Formula & Symmetry & Case & Method & Remark & Result \\
\hline
YCo₂In intermetallic & Pmma & (001) face, 7.1 Å film & HSE06 & - & density of states within about 0.2 eV of the Fermi level 0.396 states/eV per atom; spin polarisation near the Fermi level 1.94 %; largest spin moment on one atom 2.066 μB \\
La₆NO₅(010) & C2/m & 16.3 Å film & PBEsol & - & density of states within about 0.2 eV of the Fermi level 0.565 states/eV per atom \\
BaIn3Bi2 & C2/m & (001) surface, 7.9 Å film & r2SCAN & doubtful & density of states within about 0.2 eV of the Fermi level 0.350 states/eV per atom \\
AuCu₄ intermetallic & Immm & (010) face, 5.3 Å film & r²SCAN+D4 & - & density of states within about 0.2 eV of the Fermi level 0.285 states/eV per atom \\